transition-state theory on HSE06-D3(BJ)//r2SCAN+rVV10 with a ωB97M-V cluster correction run on Cl-terminated α-cristobalite SiO₂(101) (4.9 Cl nm⁻²), etch step (*O)SiCl3 + Cl2(g) → *OCl + SiCl4(g) (Cl2 breaking the last Si-O back bond; once the site has reacted with 2 HCl), 1.63 nm² surface cell (remark: r2SCAN+rVV10 missed its lab check on barriers; a lower path may exist) finished: decadic logarithm of the barrier-crossing frequency per vacant site in s⁻¹ from the gas at 1 Torr and 25 °C = -51.1, decadic logarithm of the barrier-crossing frequency per vacant site in s⁻¹ from the gas at 1 Torr and 250 °C = -28.2, decadic logarithm of the barrier-crossing frequency per vacant site in s⁻¹ from the gas at 1 Torr and 600 °C = -15.9, log10 of the forward rate constant (s⁻¹) at 25 °C, starting from the adsorbed reactant = -45.8, log10 of the forward rate constant (s⁻¹) at 250 °C, starting from the adsorbed reactant = -21.3, log10 of the forward rate constant (s⁻¹) at 600 °C, starting from the adsorbed reactant = -8.2
transition-state theory on rev-vdW-DF2//r2SCAN+rVV10 run on bare Ge(111), with adatoms and rest atoms (2×2), etch step PF3(g) → F (on 1 Ge) + PF2 (on 1 Ge) (PF3 breaking its P-F bond), 1.66 nm² surface cell (remark: not checked against measurements; a lower path may exist) finished: decadic logarithm of the barrier-crossing frequency per vacant site in s⁻¹ from the gas at 1 Torr and 25 °C = -12.5, decadic logarithm of the barrier-crossing frequency per vacant site in s⁻¹ from the gas at 1 Torr and 250 °C = -6.7, decadic logarithm of the barrier-crossing frequency per vacant site in s⁻¹ from the gas at 1 Torr and 600 °C = -3.4, log10 of the forward rate constant (s⁻¹) at 25 °C, starting from the adsorbed reactant = -6.3, log10 of the forward rate constant (s⁻¹) at 250 °C, starting from the adsorbed reactant = 1.2, log10 of the forward rate constant (s⁻¹) at 600 °C, starting from the adsorbed reactant = 5.2
transition-state theory on ωB97M-V//r2SCAN+rVV10 run on H-covered Si(001)-2×1, strained by +1.5% in its plane, reaction Si3H8(g) + H* → SiH3* + Si2H6(g) (exchange with a surface group; the molecule's Si atom gives one of its own H atoms to the leaving group, and takes the surface's) at a surface Si atom, 2.44 nm² surface cell (remark: not checked against measurements) finished: log10 of the number of barrier crossings per second per free site from the gas at 1 Torr, 400 °C = -9.4, log10 of the number of barrier crossings per second per free site from the gas at 1 Torr, 600 °C = -6.8, log10 of the number of barrier crossings per second per free site from the gas at 1 Torr, 800 °C = -5.2, log10 of the number of barrier crossings per second per free site from the gas at 1 Torr, 1000 °C = -4.0, base-10 logarithm of the rate constant (s⁻¹) at 400 °C, with the adsorbed state as the initial state = -1.9, base-10 logarithm of the rate constant (s⁻¹) at 600 °C, with the adsorbed state as the initial state = 1.6